Calculations on Ba4 Ga1 Sn1 (P-1, #2) with r²SCAN yield a net magnetization of 0.15 μB/atom. With r²SCAN shifted to the HSE06 gap, we obtain for Cu1 S3 Sc1 Sn1 (Cmc21, #36) a long-wavelength refractive index of 3.02, a high-frequency dielectric constant of 9.14, an index of refraction at 589 nm of 3.49, a long-wavelength Δn of 0.028, a Δn at 589 nm of 0.069 and a threshold energy for direct absorption of 1 per micrometer of 2.18 eV. With r²SCAN, we obtain for ordered Rb0.75Li0.25Si (Pnma, #62) an electron effective mass m_e* along the c direction of 0.38 m0, a conduction-band effective mass along a of 0.50 m0 and an electron effective mass m_e* along the b direction of 1.0 m0. Calculations on Mg2 Sn2 Zn1 (Ibam, #72) with r²SCAN yield a Fermi-level density of states of 0.36 per eV per atom. Calculations on Al1 Mg3 Y4 (R-3m, #166) with r²SCAN yield an Y–Al nearest-neighbor distance of 3.16 angstrom and an Y–Mg nearest-neighbor distance of 3.19 angstrom. Calculations on Cl8 Li1 Mg2 Rb3 (P-3m1, #164) with r²SCAN+rVV10 yield an E_f of -2.22 eV per atom. With r²SCAN, we obtain for Re7 Si6 U4 (Im-3m, #229) a net magnetization of 0.14 μB/atom. Calculations on Ba2 Ga1 Ge3 Mg4 (P-4m2, #115) with r²SCAN yield an average interband ε₂ between 800 and 2500 nm of 16. Calculations on Al1 Ni2 Sc1 Y1 (Imm2, #44) with r²SCAN yield a ρ × λ (worst axis) of 30.8 ×10⁻¹⁶ Ω m². With r²SCAN+rVV10, we obtain for Br6 Ru1 Tl3 (P21/c, #14) a μ_0M of 0.038 T. Calculations on NaBiMoO4(SO4) (I-4) with r²SCAN yield an E_f of -1.83 eV per atom. With r²SCAN+rVV10, we obtain for LiPuBr5 (C2/c) a m_e* of 14.00 m0.